With optB88-vdW//rev-vdW-DF2, we obtain for the reaction CH3CH(CH2)NC(CH3)NCH(CH3)CH3* → CH3CH(CH)NC(CH3)NCH(CH3)CH3* + H* on Al/Co-terminated CoAl(110) (remark: not checked against measurements; the program warned about an electronic state) a reaction energy (each species adsorbed separately) of -0.14 eV.
Calculations on Zn on Al's site in alpha-Al2O3 [R-3c] (charge -1) with r2SCAN (remark: such values missed their lab check) yield an initial-state O 1s binding-energy shift from the perfect crystal (mean over 3 atoms 1.9 Å from the defect's centre) of -0.68 eV, an initial-state O 1s binding-energy shift from the perfect crystal (mean over 3 atoms 2.2 Å from the defect's centre) of -0.90 eV and an initial-state O 1s binding-energy shift from the perfect crystal (mean over 2 atoms 3.2 Å from the defect's centre) of -0.36 eV.
With PBEsol on HSE06 geometries, we obtain for a zirconium–oxygen divacancy (VZr–VO) in monoclinic ZrO$_{2}$ [P2$_{1}$/c] (charge -3, spin 1/2, on the O site with 3 Zr at a mean 2.09 Å, about C1 symmetry, nucleus: Zr with 6 O at 2.05 to 2.27 Å, 3.43 Å from the atom with the most spin) (remark: not checked against measurements) a quadrupole coupling eQVzz/h of ⁹¹Zr of -49.1 MHz.
With r2SCAN, we obtain for an O vacancy in amorphous InGaZnO4 (cooled at 270 K/ps) (168-atom sample no. 3) (remark: a learned potential made the glass; not checked against measurements; corrected for the glass's own relaxation) a long-range migration barrier from the deepest site (charge +2) of 1.35 eV.
Calculations on gaseous ReI5⁺ (quartet, rearranged, cation of: rhenium pentaiodide) with r2SCAN-D4//ωB97X-D3(BJ) (remark: the doublet is spin-contaminated, so the true gap may differ much; a ground state's spin is unsure) yield an electronic energy of the doublet relative to the quartet of -0.03 eV.
Calculations on the gas-phase oxidative-addition pathway from MoI$_{4}$ + NH$_{3}$ to MoH(NH$_{2}$)I$_{4}$ with PBE0-D3(BJ)//ωB97X-D3(BJ) (remark: the same calculation in ωB97M-V missed its lab check on activation energies) yield an activation enthalpy at 298 K (from separated reactants, singlet path) of 149.3 kJ/mol.
With r2SCAN, we obtain for wurtzite Al0.83Sc0.17N with Gd on 4.17% of the cation sites (stress-free, one quasi-random Al38Sc8Gd2N48 cell, uniform polarization reversal through the layered hexagonal structure) a spontaneous polarization (half the charge switched along c) of 120.8 μC/cm².
Calculations on a surface Ti atom (bonded to 3 O, and to 3 O of the adsorbate; 0.9 Å above the adsorbate-free surface's top heavy atom) beside intact adsorbed O3 on TiN(111), with a full layer of O in the places of the next N, and H on one O in three (coverage 1.08 per nm²) with PBEsol ΔSCF on r2SCAN+rVV10 geometries (remark: its lab check passed, but had no case like this; an idealized termination; its calibration, in a metal, may not carry over; at best metastable, as a reacted form is lower; a bond of the surface opens) yield a core-level Ti 2p3/2 binding energy (from the Fermi level, calibrated to one measured line) of 456.00 eV.
With HSE06, we obtain for the complex formed by the O interstitial and substitutional Al (O$_\text{i}$–Al$_\text{Si}$) in Si (charge 0, spin 1/2, about Cs symmetry, nucleus: Si with 4 Si at 2.35 to 2.36 Å, 5.74 Å from the atom with the most spin) (remark: this charge is never the stable one; probably depends on the cell's size; sensitive to the k-mesh) a net spin on the atom (in its Voronoi cell) of 0.019 electrons, a net s spin on the atom (in its PAW sphere) of 0.001 electrons, a net p spin on the atom (in its PAW sphere) of 0.007 electrons and a net d spin on the atom (in its PAW sphere) of 0.001 electrons.
With r2SCAN+rVV10, we obtain for the reaction OH* + MeSO3H → O3SMe* + H2O (surface group's replacement) on hydroxylated bixbyite In2O3(111), with 3.4 bridging OH per nm² (1.78 nm² cell) (remark: the product isn't quite the equation's) a length of the new In-O bond in the product of 2.32 Å.
Calculations on the Si(OH)$_{3}$-NHSiH$_{3}$ + HCl reaction in water (Si–N bond breaking, silicon nitride cluster model) (3 additional explicit water molecules, 1 M preassociated etchant, associative pathway) with ωB97M-V/SMD//B3LYP-D4 (remark: this method missed its lab check; ωB97M-V's Si-N barriers are far below those from measured etch rates) yield a gas-phase electronic part of the Gibbs energy barrier at 25 °C of 69.6 kJ/mol, a continuum solvation part of the Gibbs energy barrier at 25 °C of -28.6 kJ/mol, a zero-point part of the Gibbs energy barrier at 25 °C of 0.2 kJ/mol, a thermal enthalpy part of the Gibbs energy barrier at 25 °C of -1.1 kJ/mol and an entropic (-TΔS) part of the Gibbs energy barrier at 25 °C of 3.9 kJ/mol.
Calculations on the reaction O-H* + Hf(MeCp)2Me(OMe) → O-Hf(MeCp)2(OMe)* + CH4 (Hf(MeCp)2Me(OMe) = methoxo(methyl)bis(methylcyclopentadienyl)hafnium) at a full inhibitor layer of trimethoxy(propyl)silane (bound by Si(nPr)(OMe)3 + H* → SiC5H13O2* + CH4O; 2.8 per nm²), less one molecule per cell, on a-SiO$_{2}$ slab with 4.1 surface OH per nm² (lateral cell area: 1.45 nm²) with r2SCAN+rVV10 (remark: an unconfirmed saddle; one patch of a glass that a learned potential made; the slab has a lower form) yield a Bader charge of the reacting O atom at the transition state of -1.52 e, a Bader charge of the reacting H atom at the transition state of 0.42 e, a Bader charge of the reacting Hf atom at the transition state of 2.33 e and a Bader charge of the reacting C atom at the transition state of -0.47 e.
With PBE0-D3(BJ), we obtain for the gas-phase reaction B(OiPr)3 + H2S → B(OiPr)2(SH) + iPrOH a magnitude of the transition state's imaginary frequency of 632 cm-1, a S-H distance in the transition state (breaking bond) of 1.761 Å, a B-O distance in the transition state (breaking bond) of 1.520 Å, a O-H distance in the transition state (forming bond) of 1.111 Å and a B-S distance in the transition state (forming bond) of 2.418 Å.
Calculations on P substituting for Mo at the coincidence interface of tetragonal MoSi2(110) with Ta-terminated WC-type TaN(0001) (substituting for Mo 0.5 Å from the interface plane, one solute atom per 0.71 nm², matched at 4:9 surface cells, rotated by 0.1°, TaN strained by 2.8% and 2.5%) with r2SCAN (remark: not checked against measurements; an idealized interface, with no sites tried inside the TaN; the solute relaxes over 1 Å off that site) yield a segregation energy from a substitutional site in bulk MoSi2 (negative if bound) of -2.53 eV.
Calculations on N on C's site next to a vacancy of C in C [Fd-3m] (in the lowest form on its migration path) with HSE06 (remark: the same calculation in r2SCAN missed its lab check) yield a lowest principal value of the elastic dipole (positive if it expands the crystal) (charge 0) of -8.0 eV, a middle principal value of the elastic dipole (positive if it expands the crystal) (charge 0) of 0.1 eV and a highest principal value of the elastic dipole (positive if it expands the crystal) (charge 0) of 8.9 eV.
Calculations on the reaction CNH2* → CNH* + H* on Ru(10-11) with r2SCAN+rVV10//rev-vdW-DF2 (remark: the same calculation in rev-vdW-DF2 missed its lab check) yield an activation barrier from the adsorbed reactant of 1.27 eV.
Calculations on the reaction CH3C(CH)N* → CH2C(CH)N* + H* on Mo(111) with rev-vdW-DF2 (remark: this method missed its lab check) yield an activation barrier from the adsorbed reactant of 0.96 eV.
With r2SCAN, we obtain for magnesium-doped ZrO$_{2}$ in the polar Pca2_1 phase, Mg on 3.12% of cation sites with compensating V_O on 1.56% of O sites ((111) thin film under 0% epitaxial strain, equal biaxial, one Zr$_{31}$MgO$_{63}$ SQS supercell, single-domain, Cartesian 1 along the longest lattice vector of the polar cell, 3 along +P with fluorite as the zero of polarization) (remark: not checked against measurements) an elastic constant C44 of 79 GPa, an elastic constant C55 of 73 GPa and an elastic constant C66 of 110 GPa.
Calculations on Ag substituting for one Si atom at a depth of 4.4 Å in Si-terminated tetragonal MoSi$_{2}$(112) with BEEF-vdW on rescaled rev-vdW-DF2 geometries (remark: the same calculation in rev-vdW-DF2 missed its lab check on pure metals) yield a substitution energy (Ag taken from solid Ag, Si returned to solid Si) of 3.21 eV.
Calculations on the gas-phase bond fission of SeO$_{2}$F$_{2}$ yielding SeO$_{2}$F + F with r2SCAN-D4//ωB97X-D3(BJ) (remark: not checked against measurements) yield a bond dissociation energy at 0 K of 3.24 eV.
With optB88-vdW//r2SCAN+rVV10, we obtain for the reaction WF6 → WF5* + F* on bare Co(0001) (0.84 nm² cell) (remark: not checked against measurements) a reaction energy (from the separated reactants to the adsorbed products, with the surface annealed) of -0.62 eV.
Calculations on K incorporated on the Ge sublattice (KGe) in zinc-blende GeSi (Δμ$_{i}$ = 0 for all elements, relative to the elemental phases) with rev-vdW-DF2 with HSE06 band edges (remark: not converged with the cell's size; not checked against measurements) yield a formation energy with Fermi level in mid gap of 3.93 eV and a most stable charge with Fermi level in mid gap of -1 e.
Calculations on Ge-doped GaAs (F-43m, 6.9×10²⁰ cm⁻³, 3.12% of Ga sites substituted) (periodic charge-neutral doping, pristine r2SCAN lattice constants, SOC not included) with r2SCAN (remark: not checked against measurements) yield a shift on doping of the lowest level into which the conduction band edge splits of -0.208 eV, a spectral weight of the lowest level into which the conduction band edge splits of 68 %, a shift on doping of the second-lowest level into which the conduction band edge splits of 0.160 eV and a spectral weight of the second-lowest level into which the conduction band edge splits of 30 %.
With transition-state theory on HSE06-D3(BJ)//r2SCAN+rVV10, we obtain for the reaction Ru(dmbd)(CO)3 → RuC9H10O3(NH2)* (in which the surface's Si-N bond parts, with what it took from the surface in brackets; Ru(dmbd)(CO)3 = tricarbonyl(2,3-dimethylbutadiene)ruthenium) at a full inhibitor layer of acetylacetone (enol) (bound by Hacac + NH2* → C5H7O2* + NH3; 3.4 per nm²) on amorphous Si$_{3}$N$_{4}$ film surface with NH$_{2}$ and NH site densities of 4.3 and 4.3 nm⁻², respectively (1.16 nm² supercell, gas pressure 10 Pa) (remark: not checked against measurements; from a constrained structure, not a true saddle; its edge-sharing tetrahedra may be unusually reactive; one patch of a glass that a learned potential made; other bonds change too; the slab has a lower form; with estimated vibrations) a log10 of the rate constant of the reaction from the adsorbed state in s⁻¹ (250 °C) of -29.4.